First-principles data

Crystal & Symmetry & Case & Theory & Result \\
\hline
rhombohedral Mo-Ru compound MoRu11 & R32 & - & GFN1-xTB (tight binding) & volume per atom 14.5 Å³/atom \\
monoclinic zinc metasilicate & C2/m & uniaxial strain ∥ [010]: +2% & r2SCAN & elastic strain energy 3.594 meV atom⁻¹; uniaxial stress (+ tensile, − compressive) 5.983 GPa \\
Pt3Pd3GeSi2 & Amm2 & +2.4% biaxial strain in the (001) plane, other dimensions held & PBEsol & density of states within about 0.2 eV of the Fermi energy 0.209 states/eV per atom; elastic strain energy 20.13 meV atom⁻¹; mean in-plane stress (negative in compression) 9.034 GPa \\
rhombohedral LuGaAl2O6 (lutetium gallium aluminum oxide) & R3 & (10-10) biaxial strain, ε = +2.4% & CHGNet 0.3.0 (machine-learned potential) & volume per atom 10.5 Å³/atom \\
tetragonal Rh-Mo-Al compound RhMoAl2 & P4/mmm & - & PBE & lowest Γ-point phonon frequency excluding acoustic modes (imaginary reported as negative) 70.60 cm-1 \\
orthorhombic SnHf2O6 (tin hafnium oxide) & C222 & - & MACE-MPA-0 (machine-learned potential) & volume per atom 24.7 Å³/atom \\
orthorhombic titanium orthosilicate & Cmmm & - & PBEsol+U & volume per atom 9.1 Å³/atom \\
MgMnFe4O8 & F-43m & - & r2SCAN & largest single-site spin moment (m_max) 4.270 μ_B \\